Calculated properties

Ti (P63/mmc), interstitial S, most stable site, S next to 6 Ti, S taken from S2 gas by PBEsol on rescaled r²SCAN geometries (remark: not checked against measurements) => solution energy without ZPE correction -2.75 eV, ΔE_sol (with r2SCAN ZPE correction) -2.70 eV
amorphous Y2O3 with one added In atom, charge state 0, averaged over the lowest-energy site in each cell by r²SCAN+rVV10 on r²SCAN geometries (remark: not checked against measurements; a learned potential made the glass) => incorporation energy with respect to bulk In 1.55 eV, insertion energy relative to an isolated In atom -1.10 eV
tetragonal NbAl3 (I4/mmm, tetragonal), tungsten substituting for aluminum, energetically preferred site among the inequivalent ones by r²SCAN (remark: not checked against measurements) => dissolution energy of W with elemental bulk W and Al as reference states 2.36 eV
W2C (P-31m), Cd on C's site, the lowest of the inequivalent sites, rich limits set by the pure elements or spontaneous vacancies, ignoring other compounds by RPBE on r²SCAN geometries (remark: not checked against measurements) => defect formation energy of dissolved Cd, W-rich chemical potentials, bulk Cd reference 7.15 eV, defect formation energy of dissolved Cd, C-rich chemical potentials, bulk Cd reference 7.25 eV
TaB2 (P6/mmm), Rh on B's site by RPBE on r²SCAN geometries (remark: not checked against measurements) => dissolution energy of Rh with elemental bulk Rh and B as reference states 1.12 eV
TaN (P-62m), Cd on N's site, rich limits set by the pure elements or spontaneous vacancies, ignoring other compounds by r²SCAN (remark: not checked against measurements; may not be converged with the cell's size) => defect formation energy of dissolved Cd, Ta-rich chemical potentials, bulk Cd reference 9.30 eV, defect formation energy of dissolved Cd, N-rich chemical potentials, bulk Cd reference 12.00 eV
orthorhombic MoN (Pnma, orthorhombic), platinum substituting for nitrogen, chemical-potential range limited by precipitation of the pure elements or by vacancies forming spontaneously, without other compounds as competing phases by RPBE on r²SCAN geometries (remark: not checked against measurements; the perfect host can distort, which makes this less sure) => defect formation energy of dissolved Pt, Mo-rich chemical potentials, bulk Pt reference 4.65 eV, defect formation energy of dissolved Pt, N-rich chemical potentials, bulk Pt reference 5.09 eV
orthorhombic RhSi (Pnma, orthorhombic), antimony substituting for silicon, chemical-potential range limited by precipitation of the pure elements or by vacancies forming spontaneously, without other compounds as competing phases by PBEsol on r²SCAN geometries (remark: not checked against measurements) => defect formation energy of dissolved Sb, Rh-rich chemical potentials, bulk Sb reference -0.22 eV, defect formation energy of dissolved Sb, Si-rich chemical potentials, bulk Sb reference 1.55 eV
cubic HfN (Fm-3m, cubic), iodine at an interstitial site, most stable configuration, I on the site of a displaced N atom, 6 Hf and 12 N neighboring I, host N left off lattice positions, relative to I2 gas by RPBE on rescaled r²SCAN geometries (remark: not checked against measurements; the lowest interstitial has a host atom off its site, which may take a high barrier to reach; the small cell strains the interstitial, raising its energy) => solution energy without ZPE correction 13.62 eV, ΔE_sol (with r2SCAN ZPE correction) 13.66 eV
cubic TiC (Fm-3m, cubic), indium substituting for carbon, chemical-potential range limited by precipitation of the pure elements or by vacancies forming spontaneously, without other compounds as competing phases by r²SCAN (remark: not checked against measurements) => defect formation energy of dissolved In, Ti-rich chemical potentials, bulk In reference 5.54 eV, defect formation energy of dissolved In, C-rich chemical potentials, bulk In reference 6.34 eV
vitreous MgAl2O4, one Ar atom, min.-energy site, 1 cell, d(center–nearest atom) = 2.45 Å in pristine glass, min. contact d(Ar···Al) = 2.56 Å by r²SCAN+rVV10 (remark: not checked against measurements; a learned potential made the glass) => energy of solution from the gas phase (negative if energetically favourable) 1.79 eV, ΔZPE of dissolution 0.04 eV
tetragonal MoSi2 (I4/mmm, tetragonal), oxygen at an interstitial site, lowest-energy site, O coordinated by 2 Si and 2 Mo, O from H2O with H2 as by-product by RPBE on rescaled r²SCAN geometries (remark: not checked against measurements) => solution energy without ZPE correction 3.80 eV, ΔE_sol (with r2SCAN ZPE correction) 3.61 eV
tetragonal IrO2 (P42/mnm, tetragonal), manganese substituting for iridium by PBEsol on r²SCAN geometries (remark: not checked against measurements) => dissolution energy of Mn with elemental bulk Mn and Ir as reference states -2.41 eV
orthorhombic IrSi (Pnma, orthorhombic), F at a vacancy trap on the Ir sublattice, F coordination: 1 Si + 1 Ir, incl. E_f of the Ir vacancy, μ_F from F2(g), μ_Ir from elemental Ir by RPBE on rescaled r²SCAN geometries (remark: not checked against measurements) => solution energy without ZPE correction 0.28 eV, ΔE_sol (with r2SCAN ZPE correction) 0.32 eV
trigonal Ta2N (P-31m, trigonal), chromium at an interstitial site by PBEsol on r²SCAN geometries (remark: not checked against measurements; it pushes an atom of N off its site) => heat of solution of Cr from bulk chromium 6.30 eV
NbB2 (P6/mmm), Ti on Nb's site by optB86b-vdW on r²SCAN geometries (remark: not checked against measurements) => dissolution energy of Ti with elemental bulk Ti and Nb as reference states -1.20 eV
amorphous TiO2 with one added Ni atom, q = +2, midgap Fermi level, mean over the most stable site in each supercell by r²SCAN+rVV10 on r²SCAN geometries (remark: not checked against measurements; a learned potential made the glass) => incorporation energy with respect to bulk Ni -1.80 eV, insertion energy relative to an isolated Ni atom -6.65 eV
hexagonal TaSi2 (P6222, hexagonal), rhenium substituting for tantalum, chemical-potential range limited by precipitation of the pure elements or by vacancies forming spontaneously, without other compounds as competing phases by PBEsol on r²SCAN geometries (remark: not checked against measurements) => defect formation energy of dissolved Re, Ta-rich chemical potentials, bulk Re reference 0.80 eV, defect formation energy of dissolved Re, Si-rich chemical potentials, bulk Re reference -0.94 eV
amorphous Ru72B28 with one added Ta atom, atom relaxed after insertion at the largest voids, unweighted mean over sites by r²SCAN (remark: not checked against measurements; a learned potential made the glass) => incorporation energy with respect to bulk Ta -0.35 eV
CoSi (P213), interstitial S, most stable site, S next to 3 Co and 2 Si, host Si displaced off the lattice sites, S taken from H2S with release of H2 by r²SCAN (remark: not checked against measurements; the small cell strains the interstitial, raising its energy) => solution energy without ZPE correction 7.24 eV, ZPE-corrected solution energy 7.19 eV
cubic ScAl (Pm-3m, cubic), silver substituting for scandium, chemical-potential range limited by precipitation of the pure elements or by vacancies forming spontaneously, without other compounds as competing phases by RPBE on r²SCAN geometries (remark: not checked against measurements) => defect formation energy of dissolved Ag, Sc-rich chemical potentials, bulk Ag reference 0.80 eV, defect formation energy of dissolved Ag, Al-rich chemical potentials, bulk Ag reference -0.07 eV
cubic RhAl (Pm-3m, cubic), calcium substituting for aluminum by r²SCAN (remark: not checked against measurements) => dissolution energy of Ca with elemental bulk Ca and Al as reference states 2.16 eV
amorphous LaAlO3 with one added Sn atom, q = +1, midgap Fermi level, mean over the most stable site in each supercell by r²SCAN+rVV10 on r²SCAN geometries (remark: not checked against measurements; a learned potential made the glass) => incorporation energy with respect to bulk Sn 1.34 eV, insertion energy relative to an isolated Sn atom -2.04 eV
hexagonal V2AlC (P63/mmc, hexagonal), rhodium substituting for vanadium by r²SCAN (remark: not checked against measurements) => dissolution energy of Rh with elemental bulk Rh and V as reference states 1.26 eV